Computed values

## NbTiCAs (P63mc)
r2SCAN+SOC results
volume per atom: 13.8 Å3/atom